Al3Sc (space group Pm-3m), dissolved Ta, rich limits set by the pure elements or spontaneous vacancies, ignoring other compounds | RPBE on r2SCAN geometries (remark: the same calculation in r2SCAN missed its lab check; this route is in doubt) | equilibrium activation energy of diffusion by Al vacancies, from its most stable site (Al-rich) 4.55 eV | equilibrium activation energy of diffusion by Al vacancies, from its most stable site (Sc-rich) 2.13 eV
TiAl₃ (space group I4/mmm), Hf solute, rich conditions defined by equilibrium with the elemental solids or by vacancy formation energies falling to zero, other intermetallic or compound phases disregarded | PBEsol on r2SCAN geometries (remark: the same calculation in r2SCAN missed its lab check; this route is in doubt) | equilibrium activation energy of diffusion by Al vacancies, from its most stable site (Ti-rich) 2.98 eV | equilibrium activation energy of diffusion by Al vacancies, from its most stable site (Al-rich) 5.53 eV